According to r2SCAN+rVV10, a vacuum-separated HfO2 (011) slab containing 3 cation planes and constructed from the non-centrosymmetric orthorhombic structure (space group Pca2_1) (bare slab, polar direction along c, face labels follow the polarization of the bulk-truncated structure) (remark: not checked against measurements; the film left that phase as it relaxed, and what it became depends on the search) has a mean cation–O bond length for 2-coordinate O on the negatively polarized surface of 1.97 Å, a mean net atomic charge from Bader analysis for oxygen bonded to 2 cations on the face at the negative end of the polarisation of -1.22 e, a mean cation–O bond length for 3-coordinate O on the negatively polarized surface of 2.11 Å and a mean net atomic charge from Bader analysis for oxygen bonded to 3 cations on the face at the negative end of the polarisation of -1.34 e. According to optB88-vdW//r2SCAN+rVV10, the reaction Ru(tmm)(CO)3 → Ru(tmm)(CO)2* + CO (Ru(tmm)(CO)3 = tricarbonyl(trimethylenemethane)ruthenium) at a full inhibitor layer of trimethoxy(propyl)silane (bound by Si(nPr)(OMe)3 + H* → SiC5H13O2* + CH4O; 2.8 per nm²) on amorphous SiO2 surface with an OH density of 4.1 nm⁻² (simulation cell cross-section 1.45 nm²) (remark: not checked against measurements; a structure isn't fully relaxed; from a constrained structure, not a true saddle; one patch of a glass that a learned potential made; the slab has a lower form) has a transition-state energy relative to the separated reactants of 5.88 eV, a barrier height measured from the adsorbed state of 6.49 eV and a shift of the transition-state energy by the inhibitor, inhibited less uninhibited surface, each at its best site of 5.17 eV. According to ωB97X-D3(BJ), the transition state of the gas-phase reaction Zr(N(CH3)2)4 + cyclo[NHSiH2NHSiH2] → Zr(NHSiH2NHSiH2N(CH3)2)(N(CH3)2)3 (singlet path, step 2 of 2; second reactant: a molecular model of a silazane ring of two Si; surface modeled: silicon nitride) has an imaginary frequency magnitude of 90 cm⁻¹ and a Hirshfeld charge of the first reactant fragment of 0.17 e. At the r2SCAN + Landauer transport level, the Σ25 (430)[001] symmetric tilt grain boundary in rock-salt ZrN (remark: this method missed its lab check on pure metals' clean boundaries; may depend on the cell's size; may not be converged) shows a specific resistance (resistance × area) of 0.688 fΩ m², a mean reflection coefficient for electrons of 43.7 % and a ballistic Landauer conductance per unit area of 0.6358 ×10¹⁵ S/m².